## Lu7 O32 Tl1 Y8 (Cm)
r2SCAN results
magnetic moment: 0.0 μB per atom

## sulvanite-type Cu3VSe4
r2SCAN+rVV10 results
G: 25 GPa
E: 62 GPa

## Si6 Ta3 V7 (P-62m)
PBEsol results
volume per atom: 14 Å^3/atom

## Cd3 O2 S1 (Cc)
HSE06 results
calculated energy band gap: 1.1 eV

## Cd1 Cl4 Li2 (Imma)
r2SCAN results
volume per atom: 22 Å^3/atom

## La28FePd11 (Cm)
r2SCAN results
G: 13 GPa
E: 34 GPa

## B1 Cr1 F5 (C2/c)
r2SCAN results
calculated energy band gap: 1.7 eV

## Ag2HgGeS4 (Pna21)
HSE06 results
calculated Eg^dir: 1.52 eV

## La3 O10 U2 (Cm)
r2SCAN+U results
volume per atom: 14 Å^3/atom

## Nb4Ni4Si7 (I4/mmm), (100) surface, no spin
r2SCAN results
work function: 4.9 eV

## Sb2Te2S (Pnma), (100) surface
r2SCAN+rVV10 results
specific surface energy: 0.2 J/m2

## As14 S8 Te13 (R-3)
r2SCAN+rVV10 results
density: 5.41 g/cm^3
energy relative to competing phases: 50 meV atom⁻¹
cohesive energy: 2.89 eV per atom

## Cu2 Ni5 V1 (I4/mmm)
r2SCAN results
density: 9.00 g/cm^3
energy relative to competing phases: 21 meV atom⁻¹
cohesive energy: 4.56 eV per atom
N(EF): 0.52 per eV per atom

## In8 La3 Li3 (Immm)
r2SCAN+rVV10 results
magnetic moment: 0.0 μB per atom

## tetragonal WSi2 (I4/mmm)
r2SCAN results
density: 9.90 g/cm^3
cohesive energy: 6.08 eV per atom
N(EF): 0.064 per eV per atom
measured: density 9.87 g/cm³ (tetragonal, theoretical density)

## O3 Sn2 Sr1 (Pnma)
r2SCAN results
K0: 45 GPa

## Cl1 F47 Mo8 (I4mm)
HSE06+D3 results
E_form: -2.4 eV per atom

## (110)-oriented orthorhombic Ti2NbAl surface
RPBE results
remark: on (110), next to Al, Nb and Ti
ΔE‡(N2* dissociation, RPBE): 0.99 eV
RPBE energy of N2 fragments coadsorbed on neighboring sites: -2.99 eV

## (111)-oriented Ag2 Pd6 S1 surface (Fm-3m), sites: 1
RPA, on RPBE's structures results
adsorption energy ΔE_ads of H at the random-phase approximation (RPA) level: -0.69 eV

## Al1 O32 P8 Sb7 (Cm)
rev-vdW-DF2 results
volume per atom: 14 Å^3/atom

## Cl1 Li1 O3 S1 (C2/m)
r2SCAN results
magnetic moment: 0.0 μB per atom

## (102)-oriented Be1 Cd3 Se4 surface (I-42m)
r2SCAN+rVV10 results
specific surface energy: 0.5 J/m2

## Pt3Ge2 (Pnma)
r2SCAN results
G: 56 GPa
E: 153 GPa

## BaAs3 (C2/m)
r2SCAN results
calculated energy band gap: 0.0 eV

## Co1 In8 (P-62m)
r2SCAN results
remark: the magnetic order is undecided
maximum local moment m_max: 0.63 μB
μ0M: 0.00 T
unsigned degree of spin polarisation at EF: 0.00 %
lowest energy among non-FM spin configurations, referenced to FM: -4 meV per magnetic atom

## Li1 Tl1 (Pm-3m)
r2SCAN results
magnetic moment: 0.0 μB per atom

## Sr3Al2P4 (C2/c)
the study of doping limits (r2SCAN+rVV10, against HSE06's band edges) results
n-type Fermi-level pinning position below the conduction band edge: -0.28 eV
p-type dopability limit above the valence band edge: -0.19 eV

## (001)-oriented Ta1 Ti2 Tl1 surface (P4/mmm)
r2SCAN results
ΔE_ads of undissociated H2O at the r²SCAN level: -0.83 eV

## (105)-oriented Pt3 Ru2 surface (I4/mmm)
r2SCAN results
specific surface energy: 2.1 J/m2

## Te2 Tl1 (Cmcm)
r2SCAN+rVV10 results
volume per atom: 36 Å^3/atom

## Hf1 N32 Sr32 V7 (P1)
HSE06 results
calculated energy band gap: 0.7 eV

## N4 Sr4 Zr1 (P-1)
derived from HSE06, and from the study of doping limits (r2SCAN, against HSE06's band edges) results
doping-limit window width: 1.94 eV